Computed values

## Sc2ZnAl (P4/mmm)
PBEsol results
electronic DOS in a window of about ±0.2 eV centered on the Fermi energy: 0.633 states/eV per atom
average Fermi velocity: 3.227 10⁵ m/s

## SrAg$_2$ (Imma), +1% biaxial strain in the (001) plane
PBE results
electronic DOS in a window of about ±0.2 eV centered on the Fermi energy: 0.376 states/eV per atom
average in-plane stress (σ$_{xx}$ + σ$_{yy}$)/2 (tensile > 0): 0.537 GPa

## L21 MnFe$_2$Si
LDA results
electronic DOS in a window of about ±0.2 eV centered on the Fermi energy: 1.014 states/eV per atom
average Fermi velocity: 1.351 10⁵ m/s
spin polarisation of the electronic states near the Fermi level: 95.14 %
highest spin magnetic moment among all atomic sites: 2.274 μB

## Ag$_3$Cu$_3$Sn$_2$ (Pmm2), -1.5% biaxial strain in the (001) plane
revTPSS results
electronic DOS in a window of about ±0.2 eV centered on the Fermi energy: 0.280 states/eV per atom

## Pd2NiPtGe4 (Pm)
LDA results
electronic DOS in a window of about ±0.2 eV centered on the Fermi energy: 0.310 states/eV per atom

## tetragonal GeScInSe4 (I-4m2), -3% axial strain in the [001] direction
PBEsol results
electronic DOS in a window of about ±0.2 eV centered on the Fermi energy: 0.193 states/eV per atom
E$_{strained}$ − E$_{unstrained}$: 8.014 meV atom⁻¹
σ$_{uniaxial}$ (tensile > 0): -3.714 GPa

## Nb2CGe (R-3m), on the lattice of Nb2CSi
LDA results
electronic DOS in a window of about ±0.2 eV centered on the Fermi energy: 0.563 states/eV per atom
average Fermi velocity: 4.784 10⁵ m/s

## TaMo$_2$WAs$_6$ (Cm), +3% uniaxial strain along [010]
PBEsol results
electronic DOS in a window of about ±0.2 eV centered on the Fermi energy: 0.411 states/eV per atom
E$_{strained}$ − E$_{unstrained}$: 5.861 meV atom⁻¹
σ$_{uniaxial}$ (tensile > 0): 4.049 GPa

## MoWSe6 (P4mm)
PBE results
remark: doubtful
electronic DOS in a window of about ±0.2 eV centered on the Fermi energy: 0.345 states/eV per atom

## Ta$_2$VC$_3$ (Immm)
revPBE results
electronic DOS in a window of about ±0.2 eV centered on the Fermi energy: 0.424 states/eV per atom

## SnNbS$_2$Se$_2$ (P3m1)
LDA results
electronic DOS in a window of about ±0.2 eV centered on the Fermi energy: 0.416 states/eV per atom

## Ag2CuIn (P3m1)
r2SCAN results
electronic DOS in a window of about ±0.2 eV centered on the Fermi energy: 0.274 states/eV per atom
average Fermi velocity: 10.85 10⁵ m/s

## HfZrNbN3 (P3m1), +3% uniaxial strain along [0001]
r2SCAN results
electronic DOS in a window of about ±0.2 eV centered on the Fermi energy: 0.332 states/eV per atom

## TiTaCo$_6$ (P4/mmm), +1.5% uniaxial strain along [100]
PBEsol results
electronic DOS in a window of about ±0.2 eV centered on the Fermi energy: 1.137 states/eV per atom
E$_{strained}$ − E$_{unstrained}$: 1.760 meV atom⁻¹
σ$_{uniaxial}$ (tensile > 0): 3.541 GPa

## Au$_2$SiP$_2$ (Cmcm)
PBE results
remark: doubtful
electronic DOS in a window of about ±0.2 eV centered on the Fermi energy: 0.307 states/eV per atom

## ZrTaNbN$_3$ (Imm2), -0.5% uniaxial strain along [100]
PBE results
electronic DOS in a window of about ±0.2 eV centered on the Fermi energy: 0.378 states/eV per atom
E$_{strained}$ − E$_{unstrained}$: 0.303 meV atom⁻¹
σ$_{uniaxial}$ (tensile > 0): -1.778 GPa